DFT results

| formula | system | theory | remark | ionisation energy from the bulk band edge (mean of both faces) [eV] |
|---|---|---|---|---|
| freestanding (001)-oriented monoclinic ZrO$_{2}$ (P21/c) thin film with a thickness of 6 cation layers | each surface carrying 3 added H$_{2}$O per 27 Å² | one-shot HSE06 on r²SCAN+rVV10 orbitals and geometries | this method missed its lab check; sensitive to the arrangement of H; the k-mesh can miss a band edge | 6.84 |
| a free-standing (010) film of 5 cation layers cut from monoclinic (P21/c) HfO2 | bare | HSE06 on r²SCAN+rVV10 geometries | this method missed its lab check; the k-mesh can miss a band edge | 8.99 |